m-HfO2(-111) with surface hydroxyls present as bridging OH (2.3 nm⁻²) and terminal OH (2.3 nm⁻²), reaction O-H* + Ru(EtCp)2 → O-Ru(EtCp)* + EtCpH (Ru(EtCp)2 = bis(ethylcyclopentadienyl)ruthenium) at a full inhibitor layer of (dimethylamino)trimethylsilane (bound by SiMe3(NMe2) + H* → SiC3H9* + C2H7N; 3.1 per nm²), less one molecule per cell,, 1.31 nm² cell
functional: optB88-vdW//r²SCAN+rVV10
remark: not checked against measurements; the reference layer relaxed to a lower form
transition-state energy relative to the separated reactants: 1.32 eV
Ea from the adsorbed state: 2.15 eV
ΔETS, inhibited minus uninhibited surface, each at its best site: 0.58 eV
reaction energy from the separated reactants to the adsorbed products: 1.34 eV
ΔE, separated reactants → separated products: 1.85 eV

amorphous SiO2 with 4.1 OH/nm², reaction [C6H5O3P]H* + HfCl4 → [C6H5O3P]HfCl3* + HCl at a full inhibitor layer of phenylphosphonic acid (bound by PhPO3H2 + OH* → PC6H6O3* + H2O; 3.4 per nm²), less one molecule per cell,, 1.45 nm² cell, gas at 10 Pa
functional: transition-state theory on HSE06-D3(BJ)//r²SCAN+rVV10
remark: not checked against measurements; from a constrained structure, not a true saddle; one patch of a glass that a learned potential made; the constraint may raise the top; the products lie above the transition state; the slab has a lower form; with estimated vibrations
activation energy for reaction out of the adsorbed state from the Arrhenius equation at 250 °C: 0.46 eV
common logarithm of the forward reaction rate coefficient (per second, from the adsorbed state) at 250 °C: 8.7
log10 of the reaction probability at 250 °C: 0.0

bare TiN(100), hydridodimethylaluminium adsorbed on a full inhibitor layer of aniline (bound by aniline → C6H6N* + ½ H2; 4.5 per nm²), 1.78 nm² cell
functional: transition-state theory on optB88-vdW//r²SCAN+rVV10
remark: not checked against measurements; with estimated vibrations
log10 k_des (k_des in s⁻¹) for desorption of the intact molecule at 150 °C: 12.5